Calculated properties

[r²SCAN] vanadium monohydride (I-4m2, #119), no spin: cell volume per atom = 8 Å3/atom
[r2SCAN+rVV10] NPS2 (P1, #1): cell volume per atom = 19 Å3/atom
[GGA-PBEsol] AcN2Os (P4/mmm, #123): cell volume per atom = 15 Å3/atom
[r²SCAN] F7Pb2Sc (Immm, #71): cell volume per atom = 13 Å3/atom